Simulation summary

Formula; Space group; Functional; Result
trigonal Mn3CrTe4; P-3m1; DFT-r2SCAN; "interband ε2 (3 eV) 12; interband ε2 (5 eV) 9.1"
monoclinic Ir2ZnAl8; C2/m; DFT-r2SCAN; "interband ε2 (0.5 eV) 41; interband ε2 (0.75 eV) 34; interband ε2 (1 eV) 32; interband ε2 (1.25 eV) 32; interband ε2 (1.5 eV) 24; interband ε2 (2 eV) 25"
Sc2Ir2Ga; Immm; DFT-r2SCAN; "interband ε2 (0.5 eV) 68; interband ε2 (0.75 eV) 38; interband ε2 (1 eV) 20; interband ε2 (1.25 eV) 18; interband ε2 (1.5 eV) 15; interband ε2 (2 eV) 12"
ScRhPdCu; Pmmm; DFT-r2SCAN; "interband ε2 (3 eV) 18; interband ε2 (5 eV) 7.4"
TaZn8; I4/mmm; DFT-r2SCAN; "interband ε2 (3 eV) 26; interband ε2 (5 eV) 7.5"
CaInGa3; Pmn21; DFT-r2SCAN; "interband ε2 (0.5 eV) 39; interband ε2 (0.75 eV) 49; interband ε2 (1 eV) 42; interband ε2 (1.25 eV) 48; interband ε2 (1.5 eV) 46; interband ε2 (2 eV) 37"
rhombohedral ZrTiC2; R-3m; DFT-r2SCAN; "interband ε2 (3 eV) 13; interband ε2 (5 eV) 10"
rhombohedral Ti2AsSe2; R-3m; r2SCAN+rVV10; "interband ε2 (0.5 eV) 27; interband ε2 (0.75 eV) 26; interband ε2 (1 eV) 20; interband ε2 (1.25 eV) 12; interband ε2 (1.5 eV) 12; interband ε2 (2 eV) 9.1"
cubic V6NiSb; Pm-3; DFT-r2SCAN; "interband ε2 (0.5 eV) 74; interband ε2 (0.75 eV) 64; interband ε2 (1 eV) 49; interband ε2 (1.25 eV) 60; interband ε2 (1.5 eV) 59; interband ε2 (2 eV) 29"
hexagonal Ti6GaP2; P-62m; DFT-r2SCAN; "interband ε2 (0.5 eV) 43; interband ε2 (0.75 eV) 38; interband ε2 (1 eV) 37; interband ε2 (1.25 eV) 41; interband ε2 (1.5 eV) 35; interband ε2 (2 eV) 22"
LaNiIn3; I4mm; DFT-r2SCAN; "interband ε2 (3 eV) 15; interband ε2 (5 eV) 7.8"
tetragonal AgSnSeS; P4mm; r2SCAN+rVV10; "interband ε2 (0.5 eV) 1.6; interband ε2 (0.75 eV) 7.6; interband ε2 (1 eV) 9.1; interband ε2 (1.25 eV) 2.5; interband ε2 (1.5 eV) 1.8; interband ε2 (2 eV) 2.1"
BaLaPt2As2; P-3m1; DFT-r2SCAN; "interband ε2 (0.5 eV) 12; interband ε2 (0.75 eV) 15; interband ε2 (1 eV) 21; interband ε2 (1.25 eV) 20; interband ε2 (1.5 eV) 18; interband ε2 (2 eV) 8.2"
Sc5ZrRh6; Cmmm; DFT-r2SCAN; "interband ε2 (0.5 eV) 56; interband ε2 (0.75 eV) 36; interband ε2 (1 eV) 30; interband ε2 (1.25 eV) 23; interband ε2 (1.5 eV) 17; interband ε2 (2 eV) 11"
tetragonal Y6InAl; P4/mmm; DFT-r2SCAN; "interband ε2 (3 eV) 8.0; interband ε2 (5 eV) 8.3"
tetragonal Fe2CoAl; P4mm; DFT-r2SCAN; "interband ε2 (0.5 eV) 78; interband ε2 (0.75 eV) 35; interband ε2 (1 eV) 34; interband ε2 (1.25 eV) 39; interband ε2 (1.5 eV) 28; interband ε2 (2 eV) 28"